Calculated properties

Compound; Case; Functional; Remark; Core-level N 1s binding-energy shift (relative to N bonded to 2 C in gaseous pyridine) [eV]
bare monoclinic HfO2(001); N atom (bonded to 2 C, and to Hf of the surface) of intact adsorbed pyridine, coverage 0.95 per nm²; PBEsol ΔSCF on r²SCAN+rVV10 geometries; "not checked against measurements; the surface is metastable, as it has a lower form; a bond of the surface opens"; 1.13